{"formula": "α-SnSe", "sg": "Pnma", "case": "sheet, 3 layers", "expt.": "bulk SnSe (Pnma): smallest direct gap 1.3 eV (bulk)", "xc": "HSE06@PBE", "theoretical minimum vertical band gap [eV]": 1.361}